Simulation summary

| Crystal | Symmetry | Case | Functional | Mean distance to the nearest neighbour [Å] | Mean distance from the Pb site to its 8 nearest neighbours [Å] |
|---|---|---|---|---|---|
| PbFCl | F-43m, #216 | on the lattice of BaFCl | LDA | 2.918 | 2.918 |